Computed values

Compound	System	Method	Remark	BDE(0 K) [eV]
gas-phase dissociation Ru(acac)2(CO)2 → Ru(acac)2(CO) + CO	acac: acetylacetonato	r2SCAN-D4//ωB97X-D3(BJ)	not checked against measurements	2.02
reaction GeH2(NH2)(g) → GeH(NH2)(g) + H(g)	-	PBE0-D3(BJ)//ωB97X-D3(BJ)	not checked against measurements	1.72